Simulation summary

With r2SCAN+rVV10, we obtain for tetragonal rubidium tetraphenylborate (I-42m, No. 121) a modulus of elasticity in shear of 4.8 GPa, a Young's modulus of elasticity of 12.5 GPa, a Poisson ratio of 0.30, a mass per unit volume of 1.39 g cm⁻³, a K of 10.0 GPa and an A^U of 1.1.